{"compound": "AgNiCo2F8", "space_group": "Cmmm", "method": "r2SCAN+U", "gap slope with pressure [meV/GPa]": 7.3, "theoretical gap slope with log volume [eV]": -0.82, "theoretical least direct gap slope with log volume [eV]": -0.82, "log moment slope with log volume": 0.04, "hydrostatic bulk modulus [GPa]": 113}